Computed values

PBEsol+DMFT gives CrN2W (No. 8) (biaxially strained by -0.75% in the (001) plane) a calculated E_gap of 0.0 eV.